First-principles data

Task: estimate the PBEsol+D3(BJ) result for trigonal ZnBeMgSe3 (space group P3m1, trigonal) (sheared by +1.2% between the [1-100] and [0001] axes).
Answer: theoretical band gap E_g 1.98 eV

Task: estimate the r2SCAN+SOC result for NbRh2Zn (space group P4/mmm) (on the lattice of MoRh2Zn).
Answer: theoretical band gap E_g 0.00 eV

Q: What does hybrid DFT (HSE06) give for cubic BiAlBa2O6 (space group Fm-3m, cubic)?
A: The theoretical band gap E_g is 1.38 eV.

Task: estimate the DFT-PBEsol result for Ca2BiSbO6 (space group R-3).
Answer: theoretical band gap E_g 2.56 eV